Calculated properties

Within RPBE//rev-vdW-DF2, the reaction Al(acac)(CH3)2* → Al(CH3)2* + acac* on Mo(110) (acac: acetylacetonate) (remark: this method puts whole depositions too far uphill) is found to have an energy change of the surface reaction, each species adsorbed on its own of 0.05 eV. Within rev-vdW-DF2 on r2SCAN+rVV10 geometries, one Kr atom in HfO2 (amorphous) (at one cell's lowest site, centred 0.35 Å from the nearest atom of the undisturbed glass, closest contact Kr to O 2.79 Å) (remark: not checked against measurements; a learned potential made the glass; bonds of the glass change) is found to have a solution energy (relative to the free gas, negative if bound) of 3.11 eV. Within r2SCAN+rVV10, TiI4 adsorbed on methylated amorphous SiO2 with 2.8 × 10¹⁴ Si-CH3/cm² and 1.4 × 10¹⁴ OH/cm² (SiOCH model) (1.45 nm² cell) (remark: one patch of a glass that a learned potential made; the slab may have a lower form) is found to have a μ_cell(after adsorption) − μ_cell(before adsorption), positive for the positive end outward of -0.01 e Å, a ZPVE contribution to the adsorption energy of 0.01 eV and a ΔS_ads (harmonic, 250 °C, 1 bar) of -182 J/(mol K). SiCl4 adsorbed on Ru(0001), with a quarter layer of O in hcp hollows (2×2) (coverage 0.99 per nm², intact) was studied in rev-vdW-DF2 (remark: not checked against measurements; at best metastable, as a reacted form is lower in r2SCAN+rVV10), where its E_ad (negative values indicate attraction to the surface) equals -0.62 eV. Mo3B2 (space group P4/mbm) (r2SCAN structure) was studied in r²SCAN, where its Fermi velocity averaged over the Fermi surface equals 6.01 ×10⁵ m/s. Within LAK on r2SCAN geometries, an O atom (bonded to 3 In and 1 Zn; 2.97 Å from the defect) at an O vacancy holding one H (charge +1; as H on metal; the missing O was bonded to 2 In and 1 Ga; nearest metals Ga at 1.7 Å, In at 2.2 Å, In at 2.3 Å, Zn at 2.7 Å and Zn at 3.5 Å) in amorphous phase of In-Ga-Zn-O with 4:2:3 cation stoichiometry (remark: such values missed their lab check; a learned potential made the glass) is found to have a ¹⁷O C_Q of -2.38 MHz. gaseous InMeCl (name: chloro(methyl)indium) was studied in B2GP-PLYP-D3(BJ)//ωB97X-D3(BJ) (remark: not checked against measurements), where its vertical IE equals 7.94 eV, its IP_ad equals 6.93 eV, its E(neutral) − E(anion) with both at the neutral equilibrium geometry equals 1.66 eV, its electron affinity E(optimized neutral) − E(optimized anion) equals 2.10 eV and its VDE (anion) equals 2.35 eV. Within optB88-vdW//rev-vdW-DF2, Mo((CH3)3CN)2(N(CH3)2)(NH) adsorbed on Mo/N-terminated β-Mo2N(001) (remark: the same calculation in rev-vdW-DF2 missed its lab check; the program warned about an electronic state) is found to have an E_form using solid Mo and CH4, NH3 and H2 gases as references of 2.78 eV. Within rev-vdW-DF2, an adlayer of ScCp on Sc/Si-terminated ScSi(010) (axes c < a < b) (1.16 nm² cell) is found to have a work function at a coverage of 0.9 per nm² of 3.02 eV, an average net Bader charge on each adsorbate at 0.9 nm^-2 of 0.05 e, a work function at a coverage of 3.4 per nm² of 2.85 eV and a work function at a coverage of 4.3 per nm² of 2.91 eV. Within r2SCAN+rVV10, an inhibitor layer of acetic acid (bound by AcOH + H* → C2H3O2* + H2) on Si(100) (2×1) reconstructed surface with every dimer atom capped by one H (1.18 nm² cell) (remark: this method missed its lab check on layers' densities and losses; this layer may not form) is found to have a maximum coverage before sites run out or added molecules gain over 0.5 eV less than the first of 6.8 molecules per nm². atomic fluorine adsorbate on unpassivated Cu2O(111) (coverage 0.81 per nm²) was studied in HSE06-D3//r2SCAN+rVV10 (remark: not checked against measurements; the gap nearly closes, so it's sensitive to the cell and method; distant slab atoms move, so it may depend on the cell's size; the surface is metastable, as it has a lower form), where its E_ad (negative values indicate attraction to the surface) equals -3.51 eV and its adsorption energy relative to ½ F2 equals -2.74 eV. the aqueous oxidation of the Si-H bond of SiH(SiH3)2-H (a cluster model of silicon) by H2O2 with HF (3 further explicit waters, etchant at 1 mol/L, its parts already together, one-step oxidation) was studied in ωB97M-V/C-PCM//B3LYP-D4 (remark: this method missed its lab check; probably too high, as this functional overestimates saddles with a long O-O bond), where its free energy barrier from the separated reactants at 25 °C for forming Si–O and H–O bonds and breaking Si–H and O–O bonds with transfer of 2 H equals 166.5 kJ/mol. Within HISS, Sn_Ga near the a-Al2O3/a-InGaZnO4 interface (6.9 Å into the amorphous InGaZnO4 from interface 1) (remark: one site in one model; shallow levels aren't counted) is found to have an equilibrium charge state over the entire bandgap of amorphous InGaZnO4 of 1 e. An ordered monolayer of the sulfonic acid C4H10O3S (R-SO3H → RSO3* + H*, R = butyl, H* on a surface anion) on bare m-WO3(001) surface (3.69 molecules per nm², 2 per cell) was studied in rev-vdW-DF2 (remark: this kind of calculation missed its lab check; such changes were mostly too negative; protons moved, so the layer isn't quite the equation's product), where its vacuum level shift ΔE_vac on coating, excluding band bending equals -1.01 eV. Within ωB97M-V//ωB97X-D3(BJ), the dissociation of OsH⁻ into Os and H⁻ in the gas phase (remark: not checked against measurements; a ground state's spin is unsure) is found to have a dissociation energy D_0 of 2.58 eV. Within HISS, oxygen vacancy near the SiO2/Si(001) interface (5.9 Å into the amorphous SiO2 from interface 1, total charge 0, reaction: Si-Si + HF → Si-F + H-Si) (remark: one path at one site in one model; not checked against measurements) is found to have an energy change from the isolated neutral site and gaseous HF to the initial state of 0.86 eV, an energy at the top of the minimum-energy path relative to the unreacted neutral site and isolated HF of 1.73 eV and a ΔE_FS vs. neutral site + HF(g) of -1.21 eV. Si-site B at the symmetric tilt grain boundary with (112) boundary plane and [1-10] tilt axis in C11b MoSi2 (one solute atom per 0.82 nm²) was studied in PBEsol (remark: not checked against measurements), where its Rice-Wang strengthening energy per solute atom (positive = strengthening, negative = embrittling), solute in its most stable site on either fracture surface equals 0.71 eV. Within r²SCAN, a Ga atom (neighbours O at 1.80, 1.89 and 1.90 Å; H at 1.58 Å; nearest metal In at 3.05 Å; 1.58 Å from the defect) at an O vacancy holding one H (charge +1; as H on metal; the missing O was bonded to 1 In, 2 Ga and 1 Zn; nearest metals Ga at 1.7 Å, In at 2.5 Å, Ga at 2.6 Å, Zn at 2.7 Å and Ga at 3.4 Å) in a-InGaZnO4 (low density, 5.53 g/cc) (remark: such values missed their lab check; a learned potential made the glass) is found to have a ⁷¹Ga quadrupolar coupling constant C_Q of -25.6 MHz and an asymmetry η_Q of the quadrupole coupling tensor of 0.30. Within ωB97M-V//r2SCAN+rVV10, the reaction SiH2(g) → SiH2* (addition to dangling bonds; the Si atom bridges the two sites) at two neighbouring atoms of a step's edge (bare Si and bare Si) on otherwise hydrogen-terminated 4H-SiC(000-1) surface with steps one bilayer high (2.62 nm² cell) (remark: not checked against measurements; a structure isn't fully relaxed; its electronic state is in doubt) is found to have a reaction energy relative to the separated reactants of -4.33 eV. Within r²SCAN, an O atom (bonded to 1 In, 1 Ga and 2 Zn; 3.66 Å from the defect) at an O vacancy holding two H (charge 0; as two H on metals; the missing O was bonded to 1 In, 1 Ga and 2 Zn; nearest metals Ga at 1.9 Å, Zn at 2.1 Å, Zn at 2.1 Å, In at 2.4 Å and Zn at 3.3 Å) in amorphous phase of In-Ga-Zn-O with 2:1:3 cation stoichiometry (remark: such values missed their lab check; a learned potential made the glass; the sign means little, as η is near 1) is found to have a ¹⁷O C_Q of -2.12 MHz and an asymmetry η_Q of the quadrupole coupling tensor of 0.96. the O + Ag system (two neutral atoms in free space) (lowest electronic state found, spin-unrestricted) was studied in scalar-relativistic r2SCAN, where its net number of unpaired electrons at 0.2 Å equals 1, its net number of unpaired electrons at 0.25 Å equals 1, its net number of unpaired electrons at 0.3 Å equals 1, its net number of unpaired electrons at 0.35 Å equals 1, its net number of unpaired electrons at 0.4 Å equals 1 and its net number of unpaired electrons at 0.45 Å equals 1. Within ωB97M-V//ωB97X-D3(BJ), the gas-phase dissociative electron attachment e⁻ + SbH2Ph → SbHPh⁻ + H (remark: not checked against measurements) is found to have a minimum energy thermochemically required for the reaction at 0 K of 1.29 eV. Within ωB97M-V/SMD//B3LYP-D4 with 12 explicit outer waters, the aqueous equilibrium [Co(SO4)(H2O)5] + SO4²⁻ ⇌ [Co(SO4)2(H2O)4]²⁻ + H2O (ligand, in any protonation state: sulfate) (remark: this method missed its lab check; the method's mean absolute error on like measurements is 1.8 log units) is found to have a log10 K_assoc at T = 25 °C of 2.4 and a standard reaction Gibbs energy at 25 °C of -13.6 kJ/mol. the aqueous cleavage of the Si-O bond of Si(OH)2F-OSiH3 (a cluster model of SiO2) by acid hydrolysis with H3O⁺ (3 further explicit waters, etchant at 1 mol/L, associative path) was studied in LC-ωPBE-D3(BJ)/SMD//B3LYP-D4 (remark: this method missed its lab check; probably too high, as the hydronium must stay beside the bond), where its Gibbs energy of activation at 25 °C taken as the largest increase from the reactants or any preceding minimum equals 84.4 kJ/mol and its log10 of the reaction rate per bond in 1/s from the Eyring equation at 25 °C with 1 M etchant equals -2.0.